DFT results

According to transition-state theory on RPBE with PBEsol's prefactor, an isolated Cu adatom at an Ti-alloyed close-packed step edge on Cu(100) (Ti in alternate edge sites) (remark: the same calculation in r2SCAN+rVV10 missed its lab check on barriers; the added element's arrangement is assumed) has a hop-over (roll-over) step-descent rate per path at 25 °C of 10000 s⁻¹, a hop-over (roll-over) step-descent rate per path at 100 °C of 550000 s⁻¹, a hop-over (roll-over) step-descent rate per path at 250 °C of 5.3e+07 s⁻¹ and a hop-over (roll-over) step-descent rate per path at 400 °C of 6.7e+08 s⁻¹.

According to transition-state theory on RPBE with PBEsol's prefactor, isolated Ru(ads) at step B (triangular microfacet) of Rh(111) (remark: the same calculation in r2SCAN+rVV10 missed its lab check on barriers; the adatom is metastable, as it's lower once it enters or rearranges the surface; functionals disagree on its spin) has a hop-over (roll-over) step-descent rate per path at 25 °C of 2.2e+06 s⁻¹, a hop-over (roll-over) step-descent rate per path at 100 °C of 3.4e+07 s⁻¹, a hop-over (roll-over) step-descent rate per path at 250 °C of 7.4e+08 s⁻¹ and a hop-over (roll-over) step-descent rate per path at 400 °C of 4.1e+09 s⁻¹.